compound	system	theory	remark	result
unsupported 6-cation-layer Hf₀.₅Zr₀.₅O₂ (010) slab cleaved from the antipolar Pbca phase	indexed on a 10.0 × 5.2 × 5.1 Å cell, Hf and Zr in alternate planes, at +1.5% biaxial strain, bare	r²SCAN+rVV10	not checked against measurements	mean M–(μ_2-O) bond distance on the face with the lower vacuum energy level 1.97 Å; mean net Bader charge of O with 2 nearest-neighbor cations at the face with the lower E_vac -1.21 e; mean M–(μ_3-O) bond distance on the face with the lower vacuum energy level 2.10 Å; mean net Bader charge of O with 3 nearest-neighbor cations at the face with the lower E_vac -1.33 e; mean M–(μ_4-O) bond distance on the face with the lower vacuum energy level 2.28 Å; mean net Bader charge of O with 4 nearest-neighbor cations at the face with the lower E_vac -1.38 e
a free-standing (111) film of 5 cation layers cut from rhombohedral (R3) HfO2	indexed on a 5.1 × 5.1 × 5.1 Å cell, 1×2 cell, with 1 × (O²⁻ added on the positive face and O²⁻ taken off on the negative face) per 88 Å² cell, faces named by its polarization as cut	r²SCAN+rVV10	not checked against measurements; the film left that phase as it relaxed, and what it became depends on the search	average metal–oxygen bond distance for O bonded to 2 cations at the positively poled surface 1.99 Å; mean Bader partial charge on oxygen atoms bridging 2 cations at the face toward which the polarization points -1.25 e; average metal–oxygen bond distance for O bonded to 3 cations at the positively poled surface 2.16 Å; mean Bader partial charge on oxygen atoms bridging 3 cations at the face toward which the polarization points -1.34 e; average metal–oxygen bond distance for O bonded to 4 cations at the positively poled surface 2.17 Å; mean Bader partial charge on oxygen atoms bridging 4 cations at the face toward which the polarization points -1.33 e
Pca2_1 ZrO₂ (100) slab in vacuum (6 cation layers)	polar axis c, at +3% biaxial strain, bare	r²SCAN+rVV10	not checked against measurements; it may have no barrier to the lower form; only metastable	mean M–(μ_2-O) bond distance on the face with the lower vacuum energy level 1.98 Å; mean net Bader charge of O with 2 nearest-neighbor cations at the face with the lower E_vac -1.22 e; mean M–(μ_3-O) bond distance on the face with the lower vacuum energy level 2.16 Å; mean net Bader charge of O with 3 nearest-neighbor cations at the face with the lower E_vac -1.36 e
a free-standing (001) film of 6 cation layers cut from brookite (Pbca) TiO2	indexed on a 9.2 × 5.4 × 5.1 Å cell, bare	r²SCAN+rVV10	not checked against measurements	⟨M–O⟩ bond length of 2-coordinated surface O atoms 1.83 Å; average Bader charge of surface O_2c -1.12 e